According to r2SCAN meta-GGA, the amorphous SiO₂/largely crystalline HfO₂ stack with an Na–Nb oxide layer, 50% Na and 50% Nb (remark: a learned potential made the glass) has a gate threshold voltage shift of -1.181 V, an added thickness of 2.511 Å and an energy per cation with respect to the bulk crystalline oxide of -0.787 eV.
At the HSE06+SOC level, a GaAs/AlAsP (56.25% P) heterostructure, strained to GaAs (001) shows an electron barrier from GaAs into AlAs₀.₄₃₇₅P₀.₅₆₂₅ of -0.166 eV, a hole barrier from GaAs into AlAs₀.₄₃₇₅P₀.₅₆₂₅ of 0.764 eV, a computed band gap of GaAs of 1.304 eV and a computed band gap of AlAs₀.₄₃₇₅P₀.₅₆₂₅ of 1.902 eV.
At the a dielectric-dependent hybrid+SOC level, La0.5Bi0.5Al0.75Sc0.25O3/BaTiO3 on SrTiO3(001) (remark: this method failed a lab check: barrier for electrons) shows an electron barrier from La₀.₅Bi₀.₅Al₀.₇₅Sc₀.₂₅O₃ into BaTiO₃ of -1.187 eV.
At the r2SCAN with HSE06 band edges level, largely disordered AgZr/a-Al₂O₃, with 2 O/nm² at the interface (remark: a learned potential made the glass; doubtful) shows a p-type Schottky barrier of 4.545 eV.
According to r2SCAN meta-GGA, Bi_As or Bi_P at the In₀.₅Ga₀.₅P/GaAs(001) interface (0.78×10¹⁴ per cm²) has a segregation energy E_seg from the GaAs interior of -0.01 eV, a segregation energy E_seg from the In₀.₅Ga₀.₅P interior of -0.11 eV and a change in band lineup (In₀.₅Ga₀.₅P minus GaAs) of 0.00 eV.
At the r2SCAN+rVV10 with HSE06 band edges level, Fm-3m SrF2(111) on I4/mmm Th2N2Te(101) shows a hole barrier from SrF₂ into Th₂N₂Te of -6.50 eV and an electron barrier from Th₂N₂Te into SrF₂ of 0.53 eV.
According to r2SCAN with HSE06 band edges, Gd/AlAs(001) (remark: this method failed a lab check: a barrier's change between two contacts on one III–V crystal; this method failed a lab check: a barrier's change between two nitrides or other such compounds on Si or Ge; 4f levels left out) has an n-type Schottky barrier of 0.42 eV and a p-type Schottky barrier of 1.57 eV.
At the r2SCAN+rVV10 with HSE06 band edges level, Fm-3m TiC(100) on R-3m Bi2Se3(0001) (remark: this method failed a lab check: a barrier's change between two metals on one substrate) shows a p-type Schottky barrier of 1.05 eV.
According to a dielectric-dependent hybrid+SOC, a La₀.₅Y₀.₅Al₀.₅In₀.₅O₃/SrHfO₃ heterostructure, strained to NdScO₃ (001) (remark: this method failed a lab check: barrier for electrons) has an electron barrier from La₀.₅Y₀.₅Al₀.₅In₀.₅O₃ into SrHfO₃ of -0.001 eV.
At the r2SCAN+rVV10 level, I4̄2d CuGaTe₂(110) with an I4̄2d CuInTe₂(110) overlayer shows a hole barrier from CuInTe₂ into CuGaTe₂ of -0.04 eV.
According to r2SCAN with hybrid band edges, amorphous Ta0.6Si0.4O1.67N0.42 on GaN (remark: a learned potential made the glass; this method failed a lab check: barrier for electrons) has a conduction-band offset ΔEc (Ta₀.₆Si₀.₄O₁.₆₇N₀.₄₂ minus GaN) of 1.237 eV.
At the r2SCAN+rVV10 with HSE06 band edges level, I41md NbP(101) on Fd-3m Mg2GeO4(110) (remark: this method failed a lab check: a barrier's change between two metals on one substrate) shows an n-type Schottky barrier of 1.36 eV and a p-type Schottky barrier of 3.89 eV.
According to r2SCAN meta-GGA, B_Ge or B_Si substitutional defect at the NiSi₀.₅Ge₀.₅(010)/Si₀.₅Ge₀.₅(001) interface (1.62×10¹⁴ per cm²) (remark: an idealized interface; this method failed its lab check) has a segregation energy E_seg from the Si₀.₅Ge₀.₅ interior of -0.92 eV, a segregation energy E_seg from the NiSi₀.₅Ge₀.₅ interior of -0.90 eV and an E(dopant in NiSi₀.₅Ge₀.₅) − E(dopant in Si₀.₅Ge₀.₅) of -0.01 eV.
At the r2SCAN with HSE06 band edges level, NbNi3 on BP(001) (remark: this method failed its lab check) shows an n-type Schottky barrier of 1.19 eV and a p-type Schottky barrier of 0.76 eV.
At the r2SCAN+rVV10 with HSE06 band edges level, R3̄m RbSmS₂(101̄1) with a P4/nmm LaSF(001) overlayer (remark: 4f levels left out) shows a hole barrier from LaSF into RbSmS₂ of -0.49 eV and an electron barrier from RbSmS₂ into LaSF of -1.22 eV.
At the r2SCAN+rVV10 level, Pnma CoB(001)/P3̄m1 ZrSe₂(0001) shows a shortest nearest-neighbour distance across the interface of 2.35 Å and an interface dipole potential step ΔV of -0.35 eV.